First-principles data

Heusler MnCo2Si (Fm-3m) by HSEsol => density of states N(E) averaged over approximately EF ± 0.4 eV 0.256 states/eV per atom, spin polarisation of the electronic states near the Fermi level 37.29 %, maximum site-projected spin moment 3.439 μ_B [measured: ordered moment = 3.57 μB (Heusler, for Mn)]
AlMn2Si (I4/mmm), (100) face, 3.7 Å film by AM05 (remark: doubtful) => density of states N(E) averaged over approximately EF ± 0.2 eV 1.036 states/eV per atom, spin polarisation of the electronic states near the Fermi level -40.55 %
ordered TaSi0.5Ge0.5 (Pmm2) by r2SCAN => density of states N(E) averaged over approximately EF ± 0.4 eV 0.351 states/eV per atom
Cu6Ni (P-1) by PBEsol+DMFT => largest screened d-shell local moment in the paramagnetic phase 0.155 μ_B, largest instantaneous d-shell magnetic moment 0.969 μ_B, ratio of the quasiparticle effective mass to the band mass 1.295
Ir2RuY4 (R-3m), neutral hydrogen at an interstitial site, 28-atom cell, from the pure elements by rev-vdW-DF2 (remark: doubtful: it includes the strain energy of another functional's geometry) => defect formation energy -0.6 eV
Ir9PtW2 (P4/mmm), neutral platinum vacancy, 48-atom cell by r2SCAN => density of states N(E) averaged over approximately EF ± 0.4 eV 0.624 states/eV per atom
NiAu2Zn3, (101) film, about 9 Å thick (on the ordered crystal's own axes), with Pd for the outermost Au by HSE06 (remark: doubtful) => density of states N(E) averaged over approximately EF ± 0.2 eV 0.261 states/eV per atom
AlBN2 (P-4m2), (100) face, 12.6 Å film by HSE06 => γ_surf 1.9 J m-2
Ag2Al2O3S (C2) by HSE06 (remark: doubtful: the cell and its end members may not have kept one structure) => energy of mixing ΔE_mix (reference states: AgAlS2 and AgAlO2, both in space group I-42d) -6.689 meV per atom
Pb3Te2Br2 (P-1) by HSE06 => calculated VBM–CBM gap 1.6 eV
Ir2Si2U (P4/nmm), (100) face, 8.1 Å film by rVV10 (remark: not the ground state) => density of states N(E) averaged over approximately EF ± 0.2 eV 1.083 states/eV per atom, spin polarisation of the electronic states near the Fermi level 43.35 %, maximum site-projected spin moment 1.775 μ_B
CCu2K2Si3 (I4mm) by HSE06 (remark: doubtful: the cell and its end members may not have kept one structure) => energy of mixing ΔE_mix (reference states: KCuC2 and KCuSi2, both in space group P4/mmm) 156.3 meV per atom
Mo3S5Te, neutral molybdenum vacancy (next to 6 S) in a sheet, 27-atom cell, from the pure elements by PBEsol => defect formation energy 7.2 eV
MoO5V (P4/n), substitutional lanthanum impurity at the molybdenum site, 1 in 4 by r2SCAN (remark: doubtful) => substitution energy -2.3 eV
CuNi2P3V18 (P3) by HSE06 => calculated VBM–CBM gap 0.0 eV
Ca4AsP7 (Cm) by AM05 => density of states N(E) averaged over approximately EF ± 0.4 eV 0.190 states/eV per atom
Al3GaIn2P6 (Pm), substitutional silicon impurity at the indium site (site 2 of 2), 1 in 4 by mBEEF (remark: doubtful: it includes the strain energy of another functional's geometry) => substitution energy 1.3 eV
Al2GaP3 (Cmc2_1), (110) face, 7.6 Å film by SCAN => ionization energy 6.0 eV
Co2La2Mg (Immm), (010) face, 5.7 Å film by r2SCAN => work function Φ 3.4 eV
BiF3 (Cmcm), (110) face, 13.7 Å film by LDA (remark: doubtful: it includes the strain energy of another functional's geometry) => γ_surf 0.6 J m-2
AgMn2Pd6 (C2/m) by WC (remark: not the ground state) => magnetic moment per atom 1.1 Bohr magnetons per atom
Pt3W (Pmmn), (001) face, 9.7 Å film by HSE06 (remark: doubtful: it includes the strain energy of another functional's geometry) => γ_surf 2.1 J m-2
Hf6Zr2N (Fm-3m), (111) surface, 10.3 Å film by HSE06 => calculated VBM–CBM gap 0.0 eV
Al3CoNb2, (10-10) thin film, about 13 Å thick (on the ordered crystal's own axes), with Ru for the outermost Al by HSE06 => density of states N(E) averaged over approximately EF ± 0.2 eV 0.635 states/eV per atom